DFT results

A surface Ga atom (bonded to 5 O; 1.7 Å below the adsorbate-free surface's top heavy atom) beside reacted TaCl5 (split into Cl4Ta (on Ga and O) and Cl (on Ga)) on bare β-Ga2O3(010) (coverage 0.73 per nm²) was studied in PBEsol ΔSCF on r2SCAN+rVV10 geometries (remark: its lab check passed, but had no case like this; the surface is metastable, as it has a lower form; other products may be lower), where its binding energy offset of the gallium 2p3/2 photoemission peak from the substrate's own peak equals 0.40 eV.
Within r2SCAN ΔSCF on r2SCAN+rVV10 geometries, a surface Ga atom (bonded to 3 N, and to O of the adsorbate; 0.1 Å below the adsorbate-free surface's top heavy atom; one of 5 alike) beside reacted W(CO)6 (split into C6O5W (on Ga and N) and O (on Ga)) on bare GaN(101̄0) surface (coverage = 1.01/nm2) (remark: its lab check passed, but had no case like this; other products may be lower) is found to have a binding energy offset of the gallium 2p3/2 photoemission peak from the substrate's own peak of 0.51 eV, a Ga 2p3/2 CLS in the initial-state approximation, relative to the substrate peak of 0.42 eV and a screening component of the substrate-referenced gallium 2p3/2 binding-energy shift of 0.09 eV.